First-principles data

We ran r²SCAN on Al4BNSb4 (R3m, #160) and found that its density is 4.476 g/cm³, its mean distance to the nearest neighbour is 2.335 Å, its lattice constant a is 3.996 Å, its lattice constant c is 49.89 Å and its mean distance from the Sb site to its first shell of neighbours is 2.534 Å.